Calculated properties

We ran r²SCAN+rVV10 on zinc-doped Hf₀.₅Zr₀.₅O₂ in the polar Pca2_1 phase, Zn on 3.12% of cation sites with compensating V_O on 1.56% of O sites (coherent with the (001) plane of the polar phase at 0% biaxial strain, in its own most stable orientation, one SQS supercell (Zr₁₆Hf₁₅ZnO₆₃)) and found that its crystal volume per cation-sublattice site is 33.52 Å^3 and its mean in-plane stress (tensile positive) is 0.0 GPa.

We ran DFT (PBEsol) on the band of the antisymmetric deformation of CH3 bonded to N (4 modes per cell) at the reacting site before the step O-Hf(C5H5)(NMe2)(OH)* + H2O → O-Hf(C5H5)(OH)2* + HNMe2 (earlier: HfCp(NMe2)3 binds at O-H and loses NMe2 as HNMe2, then H2O replaces the grafted group's NMe2 with OH, releasing HNMe2) on SiO₂(101) (α-cristobalite, 4.9 single silanols/nm²) (supercell cross-section 1.6 nm²) (remark: such values missed their lab check in r2SCAN+rVV10) and found that its intensity-weighted band centre (harmonic) is 1418 cm⁻¹.

We ran transition-state theory with Eckart tunneling on ωB97M-V//ωB97X-D3(BJ) on the gas-phase oxidative addition Ru(cod)(CO)2 + H2O → RuH(cod)(OH)(CO)2 (cod: 1,5-cyclooctadiene) (remark: this method missed its lab check on rates; may be far slower at low pressure) and found that its log₁₀ reaction probability per collision (100 °C, high-pressure limit) is -14.8, its log₁₀ reaction probability per collision (200 °C, high-pressure limit) is -12.8, its log₁₀ reaction probability per collision (300 °C, high-pressure limit) is -11.5 and its log₁₀ reaction probability per collision (400 °C, high-pressure limit) is -10.5.

We ran r²SCAN on HSE06 geometries on Hf-site Si next to an interstitial Cu atom (Si_{Hf}–Cuᵢ) in monoclinic HfO₂ (charge +2, spin 1/2, about C1 symmetry, nucleus: Hf with 7 O at 2.08 to 2.21 Å and 1 Cu at 2.74 Å, 2.74 Å from the atom with the most spin) (remark: hardly checked against measurements for such a metal; the isotropic part lacks core polarization) and found that its ¹⁷⁷Hf isotropic hyperfine parameter a_iso is -4.20 MHz and its dipolar ¹⁷⁷Hf hyperfine coupling constant T (A∥ = a_iso + 2T) is -0.20 MHz.

We ran r²SCAN+rVV10//rev-vdW-DF2 on the reaction Ni(CH2CHCH2)2* → Ni(CH2CHCH2)* + CH2CHCH2* on Ni/Si-terminated NiSi(010) (axes b < a < c) (remark: this method puts whole depositions too far uphill) and found that its ΔE_r (each adsorbed species calculated separately) is -1.28 eV.

When the band of the symmetric C-H stretch of CH2 bonded to C and Zn (one mode per cell) at the reacting site after the step ZnEt2 → ZnEt* + Et* on Mo(110) (clean) (supercell cross-section 1.1 nm²) is calculated with DFT (PBEsol) (remark: such values missed their lab check in r2SCAN+rVV10; the product may have lower forms), the harmonic vibrational frequency is 2942 cm⁻¹.

When an interstitial Fe atom (Feᵢ) in sphalerite (SZn) (Δμ_i = 0 for all elements, relative to the elemental phases) is calculated with r²SCAN with HSE06 band edges (remark: a lower state may be missing; not checked against measurements), the E_form (E_F at midgap) is 2.52 eV and the preferred defect charge q with the electron chemical potential at mid-gap is 1 e.

When solid Cr(C8H10O2)(CO)3 (C8H10O2 has SMILES COc1cccc(OC)c1) (crystal of discrete molecules packed in Pnma, primitive cell of 8 f.u.) is calculated with PBE0-D4//rev-vdW-DF2 (remark: the same calculation in rev-vdW-DF2 missed its lab check on differences between like compounds; melting and decomposition are ignored; this method overstates metal-organics' vapor pressures, on average over tenfold; the volume may be wrong, to judge by measurements), the log10 of the vapor pressure in Pa at 25 °C is -2.0, the log10 of the vapor pressure in Pa at 100 °C is 1.8, the log10 of the vapor pressure in Pa at 150 °C is 3.6, the log10 of the vapor pressure in Pa at 200 °C is 4.9 and the equilibrium sublimation temperature at p = 1 Torr is 381 K.